formula, symmetry, method, computed band gap [eV]
BaSrBiSbO₆, #216, HSE06, 2.75